r2SCAN run on AlCuMg30O32 (#123) finished: formation enthalpy = -2.9 eV/atom
r2SCAN run on B2Mg3Rh5 (#127) finished: Rh–B nearest-neighbor distance = 2.13 Å, Mg–B nearest-neighbor distance = 2.63 Å, Mg–Rh nearest-neighbor distance = 2.63 Å
r2SCAN+rVV10 run on EuS2Tl (#166) finished: wavelength of the dip in reflectivity = 700 nm, reflectivity at the dip wavelength = 9 %
r2SCAN run on CNbSnTi (#164) finished: volume per atom = 15 Å^3/atom
r2SCAN+rVV10 shifted to the HSE06 gap run on RbF·2H2O (#26) finished: optical absorption edge at 1 μm⁻¹ (direct transitions only) = 7.45 eV, computed absorption onset relative to the band gap = 0.36 eV, optical absorption edge at 10 μm⁻¹ (direct transitions only) = 8.71 eV, α_dir(589 nm) = 0.00 per μm, maximum theoretical PV efficiency for a 0.5-micrometer-thick absorber (direct absorption only) = 0.0 %
r2SCAN+rVV10 run on rock-salt RbI (Fm-3m) finished: electron occupation of the 4p subshell per rubidium atom = 6.0, centre of gravity of the occupied Rb 4p states with respect to the top of the valence band = -9.37 eV, electron occupation of the 5p subshell per iodine atom = 5.8, centre of gravity of the occupied I 5p states with respect to the top of the valence band = -0.45 eV
r2SCAN+U+rVV10 run on Ni2I3Br (C2/m) finished: formation enthalpy = -0.4 eV/atom
r2SCAN+rVV10 shifted to the HSE06 gap run on FrS4Tl (#1) finished: refractive index at 589 nm for light polarized at 32° to b = 2.43, principal refractive index at 589 nm (44° from a) = 2.76, principal refractive index at 589 nm (53° from a) = 2.94
r2SCAN+rVV10 run on Br5Cs2LiSn (#36), 119Sn Mössbauer spectroscopy finished: Sn IS vs. CaSnO3 or SnO2 = 4.21 mm/s, ΔEQ(Sn) = 0.59 mm/s, Vzz(Sn) = -6.95 ×10²¹ V/m², Sn quadrupolar asymmetry parameter ηQ = 0.43
r2SCAN run on Al4Cu3Ni (#123) finished: average Bader volume per Ni atom = 18.4 Å³, average Bader volume per Cu atom = 17.8 Å³, average Bader volume per Al atom = 7.2 Å³
r2SCAN run on CoLa2Ni3 (#166) finished: PDOS(EF) of lanthanum 5d orbitals per eV per atom of La = 0.46, PDOS(EF) of lanthanum 4f orbitals per eV per atom of La = 0.078, PDOS(EF) of nickel 3d orbitals per eV per atom of Ni = 0.44, PDOS(EF) of cobalt 3d orbitals per eV per atom of Co = 0.81
r2SCAN shifted to the HSE06 gap run on Li3Mg2US6 (C2/m) finished: optical absorption edge at 1 μm⁻¹ (direct transitions only) = 3.42 eV, computed absorption onset relative to the band gap = 0.60 eV, optical absorption edge at 10 μm⁻¹ (direct transitions only) = 3.60 eV, α_dir(589 nm) = 0.00 per μm, maximum theoretical PV efficiency for a 0.5-micrometer-thick absorber (direct absorption only) = 3.1 %
r2SCAN+U run on Cu2HO5V (#19) finished: computed smallest valence-to-conduction band separation at the same k-point = 1.86 eV
r2SCAN run on Ru3Sc3SiSn2 (#189) finished: volume-specific absorption cross-section σ_abs/V of a small sphere in H₂O (400–700 nm) = 11 μm²/μm³, volume-specific absorption cross-section σ_abs/V of a small sphere in H₂O (700–1350 nm) = 2.7 μm²/μm³
r2SCAN run on GaIrRhSc (#216) (remark: metallic, and in good metals electrons carry most of the heat) finished: B/G = 2.06, longitudinal elastic wave velocity (vl) = 5.32 km s⁻¹, transverse speed of sound = 2.89 km s⁻¹, average sound velocity = 3.22 km s⁻¹, characteristic Debye temperature Θ = 390 K, lower limit of lattice thermal conductivity = 1.0 W m⁻¹ K⁻¹
r2SCAN+rVV10 run on palladium(IV) oxide (#186) finished: mh (∥ ab) = 3.4 m_e, hole eff. mass (c direction) = 8.7 m_e
r2SCAN run on CrInRh2 (#225) finished: largest sphere-integrated spin magnetisation = 3.16 μB
r2SCAN run on BaMg2PtZn (#107) finished: volume-specific absorption cross-section σ_abs/V of a small sphere in H₂O (400–700 nm) = 28 μm²/μm³, volume-specific absorption cross-section σ_abs/V of a small sphere in H₂O (700–1350 nm) = 4.4 μm²/μm³
r2SCAN run on Mg6PtRh2 (#136) finished: density of states at the Fermi energy = 0.44 per eV per atom
r2SCAN+rVV10 run on C13H17NO3 (P-1) finished: B/G = 2.24, longitudinal elastic wave velocity (vl) = 3.90 km s⁻¹, transverse speed of sound = 2.06 km s⁻¹, average sound velocity = 2.30 km s⁻¹, characteristic Debye temperature Θ = 336 K, lower limit of lattice thermal conductivity = 1.1 W m⁻¹ K⁻¹
r2SCAN run on PuNi3-type Ir3Nd (remark: 4f levels left out) finished: computed energy gap = 0.0 eV
r2SCAN+rVV10 run on AcK2S4U (#10) finished: absolute local spin moment on U including SOC = 2.46 μB, total spin moment M_spin with spin–orbit coupling (SOC) = 2.89 μB per formula unit
HSE06 run on GePd8Te2 (#12) finished: computed band gap in the presence of spin-orbit coupling = 0.00 eV
r2SCAN run on Mo2VW3 (#65) finished: ε2^inter(3 eV) = 20, ε2^inter(5 eV) = 23